Compound  Functional  Remark  Heat of reaction ΔH at 298 K [kJ mol⁻¹]
gas-phase ligand exchange AlH(CH3)2 + Al(N(CH3)2)3 → AlH(N(CH3)2)(CH3) + Al(N(CH3)2)2(CH3)  PW6B95-D3(BJ)//ωB97X-D3(BJ)  not checked against measurements  -18.9